crystal, case, method, remark, result
Ti5Si3(0001) slab with Si/Ti termination and a SiCl adsorbate layer, slab cell with a surface area of 1.44 nm², rev-vdW-DF2, not checked against measurements; at best metastable in rev-vdW-DF2, "adlayer energy of formation normalized per adsorbate, 6.9 adsorbates per nm², reference gases SiH4, HCl and H2 -1.53 eV; adlayer energy of formation normalized per adsorbate, 9.0 adsorbates per nm², reference gases SiH4, HCl and H2 -1.38 eV"
AlSb (F-43m) with 6.25% of the Sb atoms replaced by Te (1.1×10²¹ cm⁻³), "non-SOC calculation, ordered array of charge-neutral dopants, undoped r2SCAN+rVV10 cell parameters", r²SCAN, the same calculation in HSE06 missed its lab check; the sampled k-points may miss some valleys, height of the Fermi level above the valence band top 1.747 eV; electron optical effective mass 0.422 m_e; unscreened plasma energy ħω_p 1.87 eV